Calculated properties

We ran ωB97X-D3(BJ) on the gas-phase protolysis MoH2Cp2 + N2H4 → MoH(NH2NH)Cp2 + H2 and found that its TS entropy at 298 K and 1 bar relative to separated reactants (singlet pathway, step 1 of 2) is -168.0 J/(mol K) and its ΔZPVE (TS minus isolated reactants, singlet PES, step 1 of 2) is -2.5 kJ mol⁻¹.
When an O atom (neighbours Ga at 1.80 Å (which has 4 O), Zn at 1.92 Å (4 O), Zn at 1.93 Å (5 O)) in amorphous Ga-Zn oxide (Ga:Zn = 2:1) (defect-free, quenched sample 2) is calculated with r2SCAN ΔSCF (remark: not checked against measurements; a learned potential made the glass), the core-electron binding energy shift ΔCEBE of O 1s from the O mean in the defect-free film is -0.62 eV.
When N on Si's site in diamond cubic Si (Fd-3m) (charge -1, N relaxed off the site, no free-carrier scattering, 1e20 defects/cm³) is calculated with r2SCAN + T-matrix and Boltzmann transport (remark: this method missed its lab check on dopants that give free carriers), the mean inverse phonon lifetime at 1 THz from defect-induced force-constant changes alone is 0.39 ns⁻¹, the mean inverse phonon lifetime at 1.5 THz from defect-induced force-constant changes alone is 2.6 ns⁻¹, the mean inverse phonon lifetime at 2 THz from defect-induced force-constant changes alone is 14 ns⁻¹, the mean inverse phonon lifetime at 3 THz from defect-induced force-constant changes alone is 220 ns⁻¹, the mean inverse phonon lifetime at 4 THz from defect-induced force-constant changes alone is 98 ns⁻¹ and the mean inverse phonon lifetime at 6 THz from defect-induced force-constant changes alone is 130 ns⁻¹.
When the reaction C2H3O2* + H2O → AcOH + OH* at a full inhibitor layer of acetic acid (bound by AcOH + NH2* → C2H3O2* + NH3; 4.3 per nm²) on a-Si3N4 surface bearing 4.3 NH2 groups and 4.3 NH groups per nm² (lateral cell area 1.16 nm², under 10 Pa of gas) is calculated with transition-state theory on r2SCAN+rVV10 (remark: this method missed its lab check on layers' densities and losses; its edge-sharing tetrahedra may be unusually reactive; one patch of a glass that a learned potential made; the saddle covers only part of the step; the slab has a lower form; the top comes before the co-reactant splits), the Arrhenius activation energy at 250 °C, relative to the adsorbed state is 0.90 eV, the log10 of the prefactor of the reaction from the adsorbed state in s⁻¹ at 250 °C is 11.3, the log k (base 10, k in s⁻¹) for the surface reaction from the adsorbed state at 250 °C is 2.6, the log10(k_−1/s⁻¹) for the reverse step at 250 °C is 0.6 and the log10 of the reaction probability at 250 °C is -8.2.
When the cleavage of the Zn–O bond of the Zn(OH)(H2O)2–OIn(OH)2(H2O) cluster by HF in aqueous solution (model of In, Ga, Zn or Sn oxide, e.g. IGZO or ITO) (microsolvated by 3 extra waters, 1 mol/L etchant, metal binds the entering ligand first) is calculated with PBE0-D3(BJ)/SMD//B3LYP-D4 (remark: this method missed its lab check; the metal has fewer neighbors than in many solids, so may react far more easily than its film; the metal may hold too few waters; ωB97M-V's barriers on metals are below measured ones; forms with a further bridge, which can be much lower, were left out), the Δ‡G at 25 °C (greatest increase from the reactants or any preceding local minimum) is 30.9 kJ mol⁻¹ and the log10 of the Eyring rate constant per bond (s⁻¹) at 25 °C and 1 M etchant is 7.4.
When the reaction 48/13 Al3Ta(s) + Ta((CH3)3CN)(N(CH3)2)3(g) → 23/13 Al4C3(s) + 4 AlN(s) + 61/13 TaC(s) + 27/2 H2(g) is calculated with rev-vdW-DF2 (remark: this method missed its lab check, putting depositions too far uphill), the reaction energy from total electronic energies is -10.73 eV, the free energy change of the reaction at 200 °C, 1 bar of each gas is -20.19 eV, the free energy change of the reaction at 300 °C, 1 bar of each gas is -21.51 eV and the free energy change of the reaction at 400 °C, 1 bar of each gas is -22.87 eV.
We ran B3LYP-D4/C-PCM with no outer waters on the aqueous species Si(C2H2O3)(OH)3⁻ (trigonal bipyramidal, singlet, ligand bound by 1 alcohol O and 1 carboxyl O; ligand, in any protonation state: glycolate) and found that its bond length from Si to the ligand's alcohol O is 1.686 Å, its Si–O(carboxyl) bond length is 1.993 Å, its minimum Si–OH bond distance is 1.669 Å and its d_max(Si–OH) is 1.700 Å.
When Hf0.5Zr0.5O2 (polar orthorhombic, No. 29) doped with In and Nb on 12.5% and 12.5% of the cation sites respectively (fully relaxed (zero stress), one Hf12Zr12In4Nb4O64 SQS realization, single ferroelectric domain, Voigt axes 1 ∥ long lattice vector and 3 ∥ P counted from fluorite) is calculated with r²SCAN (remark: not checked against measurements), the piezoelectric tensor component d33 is -2.2 pm/V, the piezoelectric tensor component d31 is -10.0 pm/V, the piezoelectric tensor component d32 is -1.8 pm/V, the piezoelectric tensor component d15 is -6.5 pm/V, the piezoelectric tensor component d24 is 7.9 pm/V and the d33,f of a substrate-clamped film along the c axis is -4.74 pm/V.
When an O atom (bonded to 3 In and 1 Zn; 3.78 Å from the defect) at an O vacancy (charge 0; the missing O was bonded to 3 In; nearest metals In at 1.8 Å, In at 1.9 Å, In at 2.7 Å, Zn at 3.0 Å and Zn at 3.3 Å) in indium zinc oxide (amorphous, 1 In per 1 Zn) is calculated with HSE06 on r2SCAN geometries (remark: such values missed their lab check; a learned potential made the glass), the nuclear quadrupole coupling constant C_Q of ¹⁷O is -2.66 MHz.
When the gas-phase reaction La(nPr)3 → LaH(nPr)2 + propene is calculated with PBE0-D3(BJ), the size of the imaginary frequency along the reaction coordinate at the transition state is 303 cm⁻¹, the TS C-H bond distance (cleaving bond) is 2.061 Å, the TS La-C bond distance (cleaving bond) is 2.788 Å and the RTS(La-H) for bond formation is 2.153 Å.
When tetragonal (P42/nmc) HfO2 (clamped to the polar phase's (101) plane at 0% biaxial strain, in its own lowest orientation) is calculated with DFT-LDA (remark: not checked against measurements), the shortest edge length of the pseudo-cubic unit cell is 4.977 Å, the intermediate pseudocubic lattice constant is 5.013 Å and the largest of the three pseudocubic cell lengths is 5.113 Å.
When molybdenum disilicide (MoSi2) (I4/mmm, no. 139) (C11b structure, [100] tension at a constant hydrostatic pressure of 4 GPa, other stress components relaxed, stress and strain relative to the hydrostatic state) is calculated with GGA-PBEsol (remark: not checked against measurements; in r2SCAN an instability sets in before the peak), the tensile σ_ideal (first true-stress peak) is 38.4 GPa and the engineering tensile strain at peak stress is 15 %.